Calculated properties

Formula; System; Method; Remark; Result
polar orthorhombic (Pca21) ZrO2 with Ni on 3.12% of the cation sites and compensating vacancies on 1.56% of the O sites; stress-free, one quasi-random Zr31NiO63 cell, uniform polarization reversal with the polar and spacer layers swapping roles; r2SCAN+rVV10; -; "mean travel of the anions relative to the cations 0.541 Å; effective charge of an anion over its travel -1.97 e"
Ag in place of one Al atom 2.4 Å below the Al(111) surface; -; rev-vdW-DF2; this method missed its lab check on pure metals; "substitution energy (Ag taken from solid Ag, Al returned to solid Al) 0.09 eV; segregation energy (from the like site 4.7 Å deep, negative if this site is favored) -0.02 eV"
amorphous SiO2 with 4.1 OH per 100 Å² of surface; "reaction O-[C3H9Si]* + CoCp2 → O-Co(C5H5)* + [C3H9Si]C5H5 (CoCp2 = bis(cyclopentadienyl)cobalt) at a full inhibitor layer of (dimethylamino)trimethylsilane (bound by SiMe3(NMe2) + H* → SiC3H9* + C2H7N; 2.8 per nm²), 10 Pa gas pressure, 1.45 nm² cell"; transition-state theory on rev-vdW-DF2//r2SCAN+rVV10; "not checked against measurements; from a constrained structure, not a true saddle; one patch of a glass that a learned potential made; the final products' energy is unknown; the slab has a lower form; with estimated vibrations"; "log10 of the net rate per site in s⁻¹, ignoring competing reactions (150 °C) -38.3; log10 of the net rate per site in s⁻¹, ignoring competing reactions (250 °C) -31.2; log10 of the net rate per site in s⁻¹, ignoring competing reactions (350 °C) -26.3"
gaseous MgH(iPr); name: hydrido(isopropyl)magnesium; ωB97M-V without VV10//ωB97X-D3(BJ); -; dipole moment 0.53 D